{"compound": "amorphous Al2O3 with 7.2 OH per nm²", "system": "MoO2Cl2 adsorbed on a full inhibitor layer of CF3C2H4SH (bound by CF3C2H4SH + OH* → C3H4SF3* + H2O; 2.7 per nm²), less one molecule per cell,, 1.11 nm² cell, gas at 10 Pa", "method": "transition-state theory on rev-vdW-DF2//r2SCAN+rVV10", "remark": "not checked against measurements; one patch of a glass that a learned potential made; the slab has a lower form; with estimated vibrations", "log₁₀ of the equilibrium fractional surface coverage of the undissociated molecule at 400 °C, reactions excluded": -5.5}
{"compound": "a-Si3N4 surface bearing 4.3 NH2 groups and 4.3 NH groups per nm²", "system": "MoO2Cl2 adsorbed on a full inhibitor layer of benzotriazole (bound by benzotriazole + NH2* → C6H4N3* + NH3; 3.4 per nm²), surface cell area 1.16 nm², p = 10 Pa", "method": "transition-state theory on optB88-vdW//r2SCAN+rVV10", "remark": "not checked against measurements; one patch of a glass that a learned potential made; the slab has a lower form; with estimated vibrations", "log₁₀ of the equilibrium fractional surface coverage of the undissociated molecule at 400 °C, reactions excluded": -7.1}
{"compound": "pristine TiN(100)", "system": "MoCl5 adsorbed on a full inhibitor layer of butyltrihydroxysilane (bound by Si(nBu)(OH)3 → SiC4H11O3* + ½ H2; 5.6 per nm²), less one molecule per cell,, surface cell area 1.78 nm², p = 10 Pa", "method": "transition-state theory on rev-vdW-DF2//r2SCAN+rVV10", "remark": "not checked against measurements; the adsorbed precursor is ionized, so this holds only at about one per cell; with estimated vibrations", "log₁₀ of the equilibrium fractional surface coverage of the undissociated molecule at 400 °C, reactions excluded": -4.8}
{"compound": "bare tungsten(110)", "system": "(cyclopentadienyl)trimethoxohafnium adsorbed on a full inhibitor layer of aniline (bound by aniline → C6H6N* + ½ H2; 2.0 per nm²), less one molecule per cell,, surface cell area 1.48 nm², p = 10 Pa", "method": "transition-state theory on rev-vdW-DF2//r2SCAN+rVV10", "remark": "not checked against measurements; with estimated vibrations", "log₁₀ of the equilibrium fractional surface coverage of the undissociated molecule at 250 °C, reactions excluded": 0.0}
{"compound": "bare Ru(0001)", "system": "(diisopropylamino)silane adsorbed on a full inhibitor layer of (dimethylamino)trimethylsilane (bound by SiMe3(NMe2) → SiC5H14N* + ½ H2; 1.9 per nm²), 1.57 nm² cell, gas at 10 Pa", "method": "transition-state theory on optB88-vdW//r2SCAN+rVV10", "remark": "not checked against measurements; with estimated vibrations", "log₁₀ of the equilibrium fractional surface coverage of the undissociated molecule at 250 °C, reactions excluded": -7.8}
{"compound": "a-SiO2 slab with 4.1 surface OH per nm²", "system": "tetrakis(tert-butoxo)hafnium adsorbed on a full inhibitor layer of acetic acid (bound by AcOH + OH* → C2H3O2* + H2O; 3.4 per nm²), less one molecule per cell,, surface cell area 1.45 nm², p = 10 Pa", "method": "transition-state theory on optB88-vdW//r2SCAN+rVV10", "remark": "not checked against measurements; one patch of a glass that a learned potential made; the slab has a lower form; with estimated vibrations", "log₁₀ of the equilibrium fractional surface coverage of the undissociated molecule at 250 °C, reactions excluded": -5.6}
{"compound": "amorphous HfO2 with 6.7 OH per nm²", "system": "(cyclopentadienyl)tris(dimethylamido)hafnium adsorbed on a full inhibitor layer of butylphosphonic acid (bound by BuPO3H2 + OH* → PC4H10O3* + H2O; 3.3 per nm²), less one molecule per cell,, 1.19 nm² cell, gas at 10 Pa", "method": "transition-state theory on ωB97M-V//r2SCAN+rVV10", "remark": "not checked against measurements; one patch of a glass that a learned potential made; with estimated vibrations", "log₁₀ of the equilibrium fractional surface coverage of the undissociated molecule at 250 °C, reactions excluded": -3.3}
{"compound": "bare copper(111)", "system": "HfI4 adsorbed on a full inhibitor layer of 3-hexyne (bound by hexyne → C6H9* + ½ H2; 2.7 per nm²), surface cell area 1.48 nm², p = 10 Pa", "method": "transition-state theory on r2SCAN+rVV10", "remark": "not checked against measurements; the inhibitors move aside, over an unknown barrier; with estimated vibrations", "log₁₀ of the equilibrium fractional surface coverage of the undissociated molecule at 250 °C, reactions excluded": -1.7}
{"compound": "a-Ta2O5 slab with 4.7 surface OH per nm²", "system": "HfCl4 adsorbed on a full inhibitor layer of butylphosphonic acid (bound by BuPO3H2 + OH* → PC4H10O3* + H2O; 4.7 per nm²), surface cell area 1.27 nm², p = 10 Pa", "method": "transition-state theory on r2SCAN+rVV10", "remark": "not checked against measurements; one patch of a glass that a learned potential made; the slab has a lower form; with estimated vibrations", "log₁₀ of the equilibrium fractional surface coverage of the undissociated molecule at 250 °C, reactions excluded": -8.6}
{"compound": "H-covered Si0.5Ge0.5(100)-(2×1) in which both atoms of every dimer carry one H each", "system": "AsH3 adsorbed, surface cell area 1.22 nm², p = 10 Pa", "method": "transition-state theory on r2SCAN+rVV10", "remark": "not checked against measurements; one random arrangement of the alloy", "log₁₀ of the equilibrium fractional surface coverage of the undissociated molecule at 250 °C, reactions excluded": -8.9}
{"compound": "AlN(0001), with NH2 on three in four of the top Al atoms and NH3 on the rest", "system": "tricarbonyl(2,3-dimethylbutadiene)ruthenium adsorbed, 1.00 nm² cell, gas at 10 Pa", "method": "transition-state theory on r2SCAN+rVV10", "remark": "not checked against measurements; the polar slab has an unscreened field", "log₁₀ of the equilibrium fractional surface coverage of the undissociated molecule at 250 °C, reactions excluded": -8.3}
{"compound": "model native oxide of Cu: Cu2O(100), bridging OH coverage 5.6 per nm²", "system": "HfCl4 adsorbed on a full inhibitor layer of bis(dimethylamino)dimethylsilane (bound by SiMe2(NMe2)2 + H* → SiC4H12N* + C2H7N; 1.4 per nm²), surface cell area 1.43 nm², p = 10 Pa", "method": "transition-state theory on rev-vdW-DF2//r2SCAN+rVV10", "remark": "not checked against measurements; with estimated vibrations", "log₁₀ of the equilibrium fractional surface coverage of the undissociated molecule at 250 °C, reactions excluded": -1.7}
{"compound": "hydroxylated m-ZrO2(-111) surface (4.5 bridging OH/nm²)", "system": "bis(ethylcyclopentadienyl)ruthenium adsorbed on a full inhibitor layer of 3-hexyne (bound by hexyne + H* → C6H11*; 3.0 per nm²), less one molecule per cell,, surface cell area 1.33 nm², p = 10 Pa", "method": "transition-state theory on optB88-vdW//r2SCAN+rVV10", "remark": "not checked against measurements; the reference layer relaxed to a lower form; with estimated vibrations", "log₁₀ of the equilibrium fractional surface coverage of the undissociated molecule at 250 °C, reactions excluded": -5.9}
{"compound": "a-TiO2 slab with 4.1 surface OH per nm²", "system": "TiCl4 adsorbed on a full inhibitor layer of butanethiol (bound by BuSH + OH* → C4H9S* + H2O; 2.7 per nm²), surface cell area 1.46 nm², p = 10 Pa", "method": "transition-state theory on rev-vdW-DF2//r2SCAN+rVV10", "remark": "not checked against measurements; one patch of a glass that a learned potential made; with estimated vibrations", "log₁₀ of the equilibrium fractional surface coverage of the undissociated molecule at 250 °C, reactions excluded": -0.4}
{"compound": "Si(100)-(2×1):H with one H per dimer atom", "system": "trimethoxy(propyl)silane adsorbed, surface cell area 1.18 nm², p = 10 Pa", "method": "transition-state theory on ωB97M-V//r2SCAN+rVV10", "remark": "not checked against measurements", "log₁₀ of the equilibrium fractional surface coverage of the undissociated molecule at 250 °C, reactions excluded": -8.9}
{"compound": "amorphous MoO3, OH coverage 4.1 nm⁻² (native MoOx model)", "system": "MoCl5 adsorbed on a full inhibitor layer of ethanol (bound by EtOH + OH* → C2H5O* + H2O; 3.4 per nm²), less one molecule per cell,, surface cell area 1.46 nm², p = 10 Pa", "method": "transition-state theory on optB88-vdW//r2SCAN+rVV10", "remark": "not checked against measurements; one patch of a glass that a learned potential made; with estimated vibrations", "log₁₀ of the equilibrium fractional surface coverage of the undissociated molecule at 400 °C, reactions excluded": -3.2}